At the GGA-PBEsol level, a (100) slab of tetragonal ordered Sn0.8Ge0.2Se in I4, tetragonal (13.9 Å film) shows an electron affinity (EA) of 3.95 eV.

According to TASK, a two-dimensional crystal of monoclinic HfZrTi2S8 in C2/m, monoclinic (1 layer) has an electron affinity (EA) of 5.45 eV.

At the r2SCAN meta-GGA level, a (11-20) slab of rhombohedral BeHgZn2S4 in R3m, rhombohedral (3.8 Å film) shows an electron affinity (EA) of 3.65 eV.

According to HISS, the (100) surface of YSc2N3 in P21/m (16.9 Å film) has an electron affinity (EA) of 2.47 eV.

At the vdW-DF-cx level, a (100) slab of monoclinic BaAg2SiSe2Te2 in C2, monoclinic (14.7 Å film) (remark: doubtful: the cells may differ in a second way, such as a distortion that only some of them made, so their differences needn't come from the stated change) shows an electron affinity (EA) of 3.72 eV.

At the HISS level, a (010) slab of monoclinic CdHgZnSe3 in Cm, monoclinic (10.5 Å film) shows an electron affinity (EA) of 4.18 eV.

At the DFT-LDA level, a (11-20) slab of rhombohedral ZnCN2 in R-3m, rhombohedral (9.7 Å film) shows an electron affinity (EA) of 3.96 eV.

According to r2SCAN meta-GGA, a (100) slab of orthorhombic ordered Hg0.5Zn0.5Se in Pna21, orthorhombic (10.7 Å film) has an electron affinity (EA) of 4.55 eV.

According to r2SCAN+D3(BJ)-ATM, a (10-10) slab of rhombohedral MgPdF6 in R-3, rhombohedral (4.3 Å film) has an electron affinity (EA) of 8.08 eV.

At the GGA-PBEsol level, the (10-10) surface of Cd2ZnS3 in P63mc (6.9 Å film) shows an electron affinity (EA) of 4.20 eV.

At the r2SCAN meta-GGA level, a (11-20) slab of trigonal Ga3N2P in P3m1, trigonal (6.8 Å film) shows an electron affinity (EA) of 4.14 eV.

According to optPBE-vdW, a (010) slab of monoclinic Ba2AlSiP in P21/m, monoclinic (13.0 Å film) has an electron affinity (EA) of 2.80 eV.

According to r2SCAN+rVV10, a (0001) slab of rhombohedral MgNiO3 in R-3, rhombohedral (4.5 Å film) has an electron affinity (EA) of 2.82 eV.

According to GGA-PBEsol, neutral molybdenum on the selenium site (site 3 of 4) in a sheet of WMo3Se4Te4 (72-atom cell) (remark: doubtful) has an electron affinity (EA) of 4.45 eV.

According to r2SCAN+rVV10, the (001) surface of ScSe2 in C2/m (10.4 Å film) has an electron affinity (EA) of 4.16 eV.

At the rev-vdW-DF2 level, a two-dimensional crystal of monoclinic Pt3Sn2SeS9 in Cm, monoclinic (2 layers) (remark: doubtful) shows an electron affinity (EA) of 5.06 eV.

According to HSE12, the (001) surface of Tl2ZrBr6 in C2/m (12.2 Å film) has an electron affinity (EA) of 3.45 eV.

According to r2SCAN+SOC, the (001) surface of Pb2CdS3 in Cmcm (11.7 Å film) has an electron affinity (EA) of 3.32 eV.

According to vdW-DF-cx, a (100) slab of tetragonal BaZnTiSe4 in P4/nbm, tetragonal (16.3 Å film) has an electron affinity (EA) of 4.19 eV.

According to HSE06 hybrid DFT, a (110) film of Ti3Te4 (about 7 Å thick, with S for the outermost Te) (remark: doubtful) has an electron affinity (EA) of 4.35 eV.

At the HISS level, the (110) surface of Sr2SnS3 in C2/c (10.8 Å film) shows an electron affinity (EA) of 1.63 eV.

According to r2SCAN meta-GGA, a (010) slab of monoclinic Sr2FeNbO6 in P21/c, monoclinic (5.6 Å film) (remark: not the ground state) has an electron affinity (EA) of 2.58 eV.

At the HISS level, the (010) surface of Cd3SeTe2 in Cc (20.2 Å film) shows an electron affinity (EA) of 4.04 eV.

According to TM, the (100) surface of Hg5S3Se2 in C2 (18.9 Å film) has an electron affinity (EA) of 5.23 eV.

At the r2SCAN+D3(BJ)-ATM level, the (100) surface of Na2CdTiO4 in I-4 (7.6 Å film) shows an electron affinity (EA) of 3.08 eV.

At the r2SCAN meta-GGA level, Se substituting for I (next to 2 Ca and 1 Sr) in a sheet of Sr2CaI6 (1 in 18) shows an electron affinity (EA) of 5.38 eV.

At the HISS level, a (100) slab of orthorhombic ordered CdS0.6Te0.4 in Imm2, orthorhombic (6.5 Å film) shows an electron affinity (EA) of 3.58 eV.

According to rSCAN, a (010) slab of orthorhombic Sr3SSe2 in Immm, orthorhombic (12.3 Å film) has an electron affinity (EA) of 2.07 eV.

According to HISS, the (100) surface of In4AlSb5 in I-4m2 (4.6 Å film) has an electron affinity (EA) of 3.59 eV.

According to HSE12s, the (10-10) surface of NaTl2CrCl6 in P-3m1 (17.9 Å film) has an electron affinity (EA) of 3.44 eV.

At the r2SCAN+rVV10 level, a two-dimensional crystal of Mo4S5Se2Te (remark: doubtful) shows an electron affinity (EA) of 3.83 eV.

According to r2SCAN meta-GGA, a bromine-on-iodine substitution (next to 2 Mg and 1 Sr) in a sheet of SrMg2I6 (1 in 18) has an electron affinity (EA) of 2.68 eV.